Calculated properties

the CH3CH2OH* → CH3CHOH* + H* step on the (111) facet of Ir precovered with 1.9 hfac per nm² (1.61 nm² cell, hfac: hexafluoroacetylacetonate) was studied in harmonic transition-state theory on optB88-vdW//rev-vdW-DF2 (remark: the same calculation in rev-vdW-DF2 missed its lab check on clean surfaces' barriers; the barrier may be too high, as the path starts above the reactants' lowest state), where its log10 of the forward rate constant in s⁻¹ (200 °C) equals 2.9, its log10 of the forward rate constant in s⁻¹ (300 °C) equals 4.8, its log10 of the forward rate constant in s⁻¹ (400 °C) equals 6.1 and its log10 of the backward rate constant in s⁻¹ (300 °C, per site at unit coverages) equals 6.1.

The complex formed by a W substitutional on Hf and the Hf vacancy in monoclinic hafnium oxide [P2_1/c] (charge -3, spin 1/2, about C1 symmetry, nucleus: Hf with 7 O at 2.06 to 2.25 Å, 3.48 Å from the atom with the most spin) was studied in HSE, where its net spin on the atom (in its Voronoi cell) equals 0.002 electrons and its net d spin on the atom (in its PAW sphere) equals 0.002 electrons.

gaseous Zr(SiH3)(OMe)3 (name: trimethoxo(silyl)zirconium) was studied in binary-encounter-Bethe (BEB) theory on G0W0 levels//ωB97X-D3(BJ) (remark: not checked against measurements), where its peak total electron-impact ionization cross section equals 24.4 Å² and its electron energy at the peak of the ionization cross section equals 74 eV.

Within r²SCAN, an In atom (bonded to 6 O; 3.99 Å from the defect) at an O vacancy holding one H (charge -1; as H on metal; the missing O was bonded to 3 In and 1 Zn; nearest metals In at 1.6 Å, In at 2.0 Å, Zn at 2.3 Å, In at 2.7 Å and In at 3.6 Å) in non-crystalline In-Zn oxide of metal composition In:Zn = 1:3 (remark: such values missed their lab check, which had only other elements; a learned potential made the glass; it may ionize in a larger cell; metals trap two of the electrons, and in HSE06 such forms are almost never as stable as charge +1) is found to have a quadrupole coupling C_Q of ¹¹⁵In of -195 MHz and a field-gradient asymmetry η of 0.62.

Within r²SCAN, an O atom (bonded to 1 In and 2 Ga at 1.81 to 2.12 Å) in non-crystalline In-Ga oxide of metal composition In:Ga = 1:5 (undefected host, quenched structure no. 7) (remark: such values missed their lab check; a learned potential made the glass) is found to have a quadrupole coupling C_Q of ¹⁷O of 5.08 MHz and a field-gradient asymmetry η of 0.77.

an Na atom dissolved interstitially in amorphous Sc2O3 (charge q = +1, average of all cells) was studied in r2SCAN+rVV10 on r2SCAN geometries (remark: not checked against measurements; a learned potential made the glass; a lower path may be missing), where its barrier to migrate 10 Å from its lowest site equals 1.96 eV.

Within optB86b-vdW, a 6-layer WSe2 stack with AbA CaC AbA BcB AbA BcB stacking (stacking notation starts at the bottom, capitals mark anions) (remark: not checked against measurements; sensitive to the choice of valence shells) is found to have a spacing between the facing atomic planes of layers 1 and 2 (from the bottom) of 3.198 Å, a spacing between the facing atomic planes of layers 2 and 3 (from the bottom) of 3.198 Å, a spacing between the facing atomic planes of layers 3 and 4 (from the bottom) of 3.197 Å, a spacing between the facing atomic planes of layers 4 and 5 (from the bottom) of 3.197 Å and a spacing between the facing atomic planes of layers 5 and 6 (from the bottom) of 3.198 Å.

strontium- and titanium-codoped wurtzite GaN, with 25% and 25% of cation sites occupied, respectively (single-domain, fully relaxed Ga24Sr12Ti12N48 supercell, one special quasi-random structure) was studied in r²SCAN (remark: the same calculation in r2SCAN+rVV10 missed its lab check), where its piezoelectric constant d33 equals 9.1 pm/V, its piezoelectric constant d31 equals -3.7 pm/V, its piezoelectric constant d15 equals -4.2 pm/V and its piezoelectric constant d33,f of a clamped film (along c) equals 5.52 pm/V.